Rh-Co compound RhCo (space group Pm3̄m, cubic) by r²SCAN → density of states within about 0.2 eV of the Fermi energy 0.665 states/eV per atom, mean Fermi velocity ⟨vF⟩ 5.142 10⁵ m/s, spin polarisation near the Fermi level -75.18 %, highest spin magnetic moment among all atomic sites 2.279 μB, relative energy vs. the P3̄m1 polymorph -71.14 meV per atom
Zr₂TiC₃ (zirconium titanium carbide) (space group P3̄m1, trigonal) by GGA-PBE → density of states within about 0.2 eV of the Fermi energy 0.154 states/eV per atom, direction-averaged Drude plasma frequency 3.284 eV, free-carrier plasma energy in the ab plane 3.225 eV, intraband plasma energy for polarisation parallel to the c axis 3.400 eV, directionally averaged resistivity–mean free path product 28.48 10⁻¹⁶ Ω m², basal-plane resistivity scaling figure of merit (ρ0λ) 30.14 10⁻¹⁶ Ω m²
Ta₃Nb₃Si₄ (tantalum niobium silicide) (space group Amm2, orthorhombic), +1.6% (001) biaxial strain by r²SCAN → mean atomic volume 16.2 Å³ per atom
WS₃ (tungsten trisulfide) (space group Pm3̄m, cubic) by PET-MAD-S 1.6 (machine-learned potential) (remark: without LO-TO splitting) → highest optical phonon frequency at Γ 356 cm^-1